Simulation summary

crystal, symmetry, case, theory, remark, result
β-Si3N4(0001) with NH2 and NH coverages of 6.0 and 6.0 nm⁻², -, "band of the symmetric N-H stretch of hydrogen-bonded NH2 bonded to Hf and Si (one mode per cell) at the reacting site after the step N-H* + HfCl4 → N-HfCl3* + HCl, 1.5 nm² per periodic cell", GGA-PBEsol, such values missed their lab check in r2SCAN+rVV10; the product may have lower forms, harmonic wavenumber 3244 1/cm
otherwise H-terminated Si(001)-2×1, -, "band of the Si-C stretch of CH3 bonded to Si (one mode per cell) at the reacting site after the step SiH3CH3(g) → SiH3* + CH3* (at the two atoms of one dimer (bare Si and bare Si)), 2.4 nm² per periodic cell", r²SCAN+rVV10, the product may have lower forms, harmonic wavenumber 679 1/cm; harmonic frequency with H replaced by D 633 1/cm
amorphous SiO2 with 4.1 OH per nm², -, "band of the Hf-O stretch of OH bonded to Hf (one mode per cell) at the reacting site after the step (O)2HfCl2* + H2O → (O)2HfCl(OH)* + HCl (earlier: HfCl4 binds at O-H and loses Cl as HCl, then the grafted group loses Cl as HCl to another O-H), 1.5 nm² cell", r²SCAN+rVV10, "such values missed their lab check in r2SCAN+rVV10; one small patch, and a learned potential made the glass; the product may have lower forms; less sure, as it couples to atoms that were held", harmonic wavenumber 724 1/cm; harmonic frequency with H replaced by D 701 1/cm
alpha-gallium mononitride, -, "lithium-phosphorus pair (Li(Ga)–P(N)), charge -2, C3v symmetry, local vibrational mode: the 3rd highest of 7, mostly of atoms other than the defect's Li, 2-fold degenerate", HSE06 at r²SCAN's lattice, may lie within the host's longitudinal optical band, harmonic wavenumber 753 1/cm
wurtzite zinc monoxide, P6_3mc, "sulfur-vacancy pair (S(O)–V(Zn)), charge -2, Cs symmetry, local vibrational mode: the 2nd highest of 4 found about its light atoms, in a phonon gap", HSE06 at r²SCAN's lattice, "its lab check passed, but had no case like this", harmonic wavenumber 345 1/cm
a-HfO2 terminated by OH at an areal density of 6.7 nm⁻², -, "band of the bend of OH bonded to two Hf (mixed with the antisymmetric Hf-O stretch of O bonded to two Hf; the 2nd highest in wavenumber of 4 such; 2 modes per cell) at the reacting site after the step O-H* + HfCl4 → O-HfCl3* + HCl, 1.2 nm² per periodic cell", rev-vdW-DF2, "such values missed their lab check in r2SCAN+rVV10; one small patch, and a learned potential made the glass; the product may have lower forms", intensity-weighted average harmonic wavenumber 803 1/cm
ordered Hf0.5Zr0.5O2, Pc, "titanium-hydrogen pair (Ti(Hf)–H(i)), polar orthorhombic phase, Hf and Zr in alternate (001) planes, charge -3, C1 symmetry, local vibrational mode: the highest of 3", PBEsol at r²SCAN's lattice, -, harmonic wavenumber 1488 1/cm
cubic diindium trioxide, -, "titanium-oxygen pair (Ti(In)–O(i)), charge -1, C1 symmetry, local vibrational mode: the 2nd highest of 4, mostly of atoms other than the defect's O", PBEsol at r²SCAN's lattice, "its lab check passed, but had no case like this", harmonic wavenumber 686 1/cm
a-InGaZnO4 terminated by OH at an areal density of 6.9 nm⁻², -, "band of the torsion of OH bonded to Ga (one mode per cell) at the reacting site before the step O-H* + Si2Cl6 → O-Si(SiCl3)Cl2* + HCl (SiCl3 = trichlorosilyl), 1.2 nm² per periodic cell", rev-vdW-DF2, "such values missed their lab check in r2SCAN+rVV10; one small patch, and a learned potential made the glass", harmonic wavenumber 299 1/cm
zinc-blende indium monophosphide, -, "magnesium-nitrogen pair (Mg(In)–N(P)), charge -1, C3v symmetry, local vibrational mode: the 4th highest of 4, 2-fold degenerate, in a phonon gap", r²SCAN, "its lab check passed, but had no case like this", harmonic wavenumber 209 1/cm; ω_harm (²⁶Mg substituted for ²⁴Mg at the defect Mg) 205 1/cm
monoclinic ZrO2, P21/c, "Si on Zr's site next to Sr on Zr's site, charge -2, C1 symmetry, local vibrational mode: the 3rd highest of 3, mainly a stretch of O-Si", HSE06 at r²SCAN's lattice, "its lab check passed, but had no case like this; the structure may be metastable in r2SCAN", harmonic wavenumber 877 1/cm
"hydroxylated α-Al2O3(0001), with 15.3 bridging OH per nm²", -, "band of the C-H stretch of CH bonded to two C and Ru (5 modes per cell) at the reacting site after the step O-H* + RuCp2 → O-Ru(C5H5)* + CpH, 1.4 nm² cell", rev-vdW-DF2, such values missed their lab check in r2SCAN+rVV10; the product may have lower forms, intensity-weighted average harmonic wavenumber 3102 1/cm